We ran DFT-PBEsol on the (110) face of cubic NbCoSn (F-43m) (d_slab = 4.2 Å) and found that its surface energy is 2.14 J/m². When a neutral vacant hafnium site in tetragonal BaHfS3 (I4/mcm) (30-site supercell, all Δμ = 0 relative to the elemental phases) is calculated with DFT-r2SCAN, the formation energy is 9.59 eV. When the (110) face of tetragonal Fe3Co2Ni (P4/mmm) (d_slab = 4.0 Å) is calculated with DFT-PBEsol, the net magnetic moment is 2.10 μB per atom. When an indium-on-manganese substitution in wolframite-type MnMoO4 (P2/c) (1 in every 4 substituted) is calculated with DFT-r2SCAN (remark: not the ground state; doubtful: the moment doesn't fit the electron count, so bands are partly filled on this k-mesh), the calculated widest gap near the Fermi level is 0.641 eV and the calculated gap between filled and empty levels is 0.000 eV. We ran HSE06@PBE on the (10-10) surface of CaLiAs (P-62m) (18.6 Å film) and found that its ionization potential is 3.34 eV. When a (100) surface slab of MnAlGe (≈8 Å thick, Mn → Hf substitution at the outermost Mn sites) is calculated with DFT-r2SCAN, the work function is 3.47 eV. When Al2InB3N6 (Cm) is calculated with MACE-MPA-0 (machine-learned potential), the volume is 10.1 Å³ per atom. We ran PET-OMat-S (machine-learned potential) on a neutral iron-on-lithium antisite defect in tetragonal LiFeP (P4/nmm) (24-site supercell, all Δμ = 0 relative to the elemental phases) and found that its formation energy is 1.42 eV.